{"formula": "InGaZnO4", "sg": "P2/m, #10", "case": "Ir_Ga, Ga/Zn order: rows, defect charge: +3, electron spin S: 1/2, approx. point group: Cs", "xc": "PBEsol on HSE06 geometries", "net spin on all the Ga atoms [electrons]": 0.00, "net spin on all the In atoms [electrons]": 0.01, "net spin on all the Ir atoms [electrons]": 0.41, "net spin on all the O atoms [electrons]": 0.56, "net spin on all the Zn atoms [electrons]": 0.03}